Simulation summary

formula & symmetry & system & theory & remark & result \\
\hline
hexagonal Hf1 Re1 Si1 & P6̄2m & gap: HSE06 & an index that was given by hand & with an index that was given by hand & reticle-induced offset in best focus between two pitches 5.5 nm; thickness for OD 3 at 193 nm 50 nm; image contrast of the mask's dense lines 97.6 %; n (film, λ = 193 nm) 2.45; Im(ñ) of the film at 193 nm 2.06 \\
orthorhombic Re1 Si12 Ti3 W2 & C222 & gap: HSE06 & Meep, on r2SCAN & - & reticle-induced offset in best focus between two pitches 6.9 nm; image contrast of the mask's dense lines 91.0 % \\